MgZn2Te3 (P3m1) by DFT-PBE => D_calc 4.774 g/cm^3, mean distance to the closest neighbouring atom 2.701 Å, a 4.433 Å, lattice constant c 21.99 Å, avg. NN distance at the Te site (4 neighbors) 2.727 Å
wurtzite AlP (P6₃mc, hexagonal) by DFT-PBEsol => total (electronic + ionic) dielectric constant 10.6; vs measured: AlP (F-43m): static permittivity = 9.8 (300 K)
AlBP₂ (P3m1, trigonal) by PET-MAD-S 1.6 (machine-learned potential) (remark: without LO-TO splitting) => top zone-centre optical mode 697 cm-1
VBGe₂ (P3m1, trigonal) by PET-OMat-S (machine-learned potential) (remark: without LO-TO splitting) => top zone-centre optical mode 448 cm-1